Calculated properties

* GaInN2 (R-3m), -3.6% biaxial strain in the (0001) plane: PET-MAD-S 1.6 (machine-learned potential) mean atomic volume 10.4 Å³/atom